Simulation summary

When monoclinic Y<sub>2</sub>Ni<sub>2</sub>Al<sub>3</sub>Ga in Cm, no. 8 is calculated with LDA, the density of states within about 0.4 eV of the Fermi level is 0.458 states/eV per atom.

We ran BLYP on substitutional tantalum on the niobium site in β-W-type Nb<sub>3</sub>In (substitution level 1/24) (remark: doubtful: it includes the strain energy of another functional's geometry) and found that its substitution energy is 0.21 eV.

We ran PBEsol on a neutral Ru vacancy (next to 8 Al) in TiRu3Al2 in P4/mmm (24-atom cell, from the pure elements) and found that its defect formation energy is 1.55 eV.

We ran HSE06 on orthorhombic CaRhZn<sub>2</sub> in Cmcm, no. 63 and found that its theoretical band gap is 0.00 eV.

When monoclinic CuBiO<sub>2</sub> (010) in C2/m, no. 12 (t<sub>film</sub> = 3.6 Å) is calculated with HSE06, the mean distance to the nearest neighbour is 1.871 Å, the distance between the film's outermost nuclei is 1.327 Å and the shortest distance between two atoms is 1.799 Å.

We ran LDA on the (110) surface of Zr3Mn2Zn in P4/mmm (9.0 Å film) and found that its density of states within about 0.2 eV of the Fermi level is 1.243 states/eV per atom, its spin polarisation near the Fermi level is -36.95 % and its largest spin moment on one atom is 1.568 μB.

When tetragonal ZrTi<sub>2</sub>C<sub>3</sub> (110) in I4/mmm, no. 139 (t<sub>film</sub> = 8.9 Å) is calculated with BEEF-vdW, the theoretical band gap is 0.00 eV.

We ran PBEsol on monoclinic FrRbCu<sub>2</sub>Te<sub>2</sub> in Cm, no. 8 and found that its volume is 33.3 Å³ per atom.